Within r2SCAN, InCa2Si [P21/m] is found to have a ħω_p of 2.45 eV, an RMS Fermi velocity of 4.09 ×10⁵ m/s, a λ × ρ0 of 36.0 ×10⁻¹⁶ Ω m², an ωp,min of 1.45 eV, an ωp,max of 3.21 eV and a resistivity–mean free path product along the best axis of 23.3 ×10⁻¹⁶ Ω m². Within r2SCAN, Mn9Ti2Zr [C2/m] is found to have a ħω_p of 1.24 eV, an RMS Fermi velocity of 1.19 ×10⁵ m/s, a λ × ρ0 of 41.8 ×10⁻¹⁶ Ω m², an ωp,min of 1.00 eV, an ωp,max of 1.38 eV and a resistivity–mean free path product along the best axis of 32.6 ×10⁻¹⁶ Ω m². Within r2SCAN, FeCoAlSi [Pmmm] is found to have a ħω_p of 3.70 eV, an RMS Fermi velocity of 6.60 ×10⁵ m/s, a λ × ρ0 of 24.6 ×10⁻¹⁶ Ω m², an ωp,min of 3.39 eV, an ωp,max of 4.08 eV and a resistivity–mean free path product along the best axis of 19.0 ×10⁻¹⁶ Ω m². Au12Pt5Ba2 [R-3m] was studied in r2SCAN, where its ħω_p equals 3.44 eV, its RMS Fermi velocity equals 4.52 ×10⁵ m/s, its λ × ρ0 equals 20.7 ×10⁻¹⁶ Ω m², its ωp,min equals 3.22 eV, its ωp,max equals 3.86 eV and its resistivity–mean free path product along the best axis equals 18.0 ×10⁻¹⁶ Ω m². Zn6Cu5Ru [Immm] was studied in r2SCAN, where its ħω_p equals 5.20 eV, its RMS Fermi velocity equals 6.47 ×10⁵ m/s, its λ × ρ0 equals 12.5 ×10⁻¹⁶ Ω m², its ωp,min equals 3.92 eV, its ωp,max equals 6.31 eV and its resistivity–mean free path product along the best axis equals 8.91 ×10⁻¹⁶ Ω m². Within r2SCAN+rVV10, Y2LaCa3Te6 [C2/m] is found to have a ħω_p of 3.72 eV, an RMS Fermi velocity of 6.18 ×10⁵ m/s, a λ × ρ0 of 22.8 ×10⁻¹⁶ Ω m², an ωp,min of 3.02 eV, an ωp,max of 4.02 eV and a resistivity–mean free path product along the best axis of 19.6 ×10⁻¹⁶ Ω m². CuRh2V [P4/mmm] was studied in r2SCAN, where its ħω_p equals 3.99 eV, its RMS Fermi velocity equals 3.98 ×10⁵ m/s, its λ × ρ0 equals 13.5 ×10⁻¹⁶ Ω m², its ωp,min equals 3.75 eV, its ωp,max equals 4.11 eV and its resistivity–mean free path product along the best axis equals 12.9 ×10⁻¹⁶ Ω m². Rh2Cm5O12 [C2/m] was studied in r2SCAN, where its ħω_p equals 0.92 eV, its RMS Fermi velocity equals 1.10 ×10⁵ m/s, its λ × ρ0 equals 69.3 ×10⁻¹⁶ Ω m², its ωp,min equals 0.66 eV, its ωp,max equals 1.21 eV and its resistivity–mean free path product along the best axis equals 42.3 ×10⁻¹⁶ Ω m². Within r2SCAN, AlRu5Mo2B2 [P4/mbm] is found to have a ħω_p of 3.16 eV, an RMS Fermi velocity of 4.59 ×10⁵ m/s, a λ × ρ0 of 23.6 ×10⁻¹⁶ Ω m², an ωp,min of 1.46 eV, an ωp,max of 5.07 eV and a resistivity–mean free path product along the best axis of 9.55 ×10⁻¹⁶ Ω m². Within r2SCAN, La3Co4Ge4 [C2/m] is found to have a ħω_p of 1.72 eV, an RMS Fermi velocity of 2.36 ×10⁵ m/s, a λ × ρ0 of 41.5 ×10⁻¹⁶ Ω m², an ωp,min of 0.98 eV, an ωp,max of 2.46 eV and a resistivity–mean free path product along the best axis of 21.2 ×10⁻¹⁶ Ω m². Within r2SCAN, Ni10LaSi2 [Immm] is found to have a ħω_p of 2.59 eV, an RMS Fermi velocity of 2.08 ×10⁵ m/s, a λ × ρ0 of 17.2 ×10⁻¹⁶ Ω m², an ωp,min of 2.28 eV, an ωp,max of 2.77 eV and a resistivity–mean free path product along the best axis of 14.7 ×10⁻¹⁶ Ω m². Within r2SCAN, Ba6Zn2N [P21/c] is found to have a ħω_p of 0.83 eV, an RMS Fermi velocity of 1.71 ×10⁵ m/s, a λ × ρ0 of 137 ×10⁻¹⁶ Ω m², an ωp,min of 0.63 eV, an ωp,max of 0.98 eV and a resistivity–mean free path product along the best axis of 110 ×10⁻¹⁶ Ω m².